DFT results

the reaction Ni(CH3CH(CH2)NCHCHNCH(CH3)CH3)(iPr-dad)* → Ni(iPr-dad)* + CH3CH(CH2)NCHCHNCH(CH3)CH3* on Al-terminated NiAl(100), iPr-dad: 1,4-diisopropyl-1,4-diazabutadiene; harmonic transition-state theory on r2SCAN+rVV10//rev-vdW-DF2 (remark: the same calculation in rev-vdW-DF2 missed its lab check on barriers; the saddle has no imaginary mode on a rigid slab; DFT didn't follow the whole path); log10 of the forward rate constant in s⁻¹ (200 °C) 2.7; log10 of the forward rate constant in s⁻¹ (300 °C) 4.4; log10 of the forward rate constant in s⁻¹ (400 °C) 5.7; log10 of the backward rate constant in s⁻¹ (300 °C, per site at unit coverages) -5.8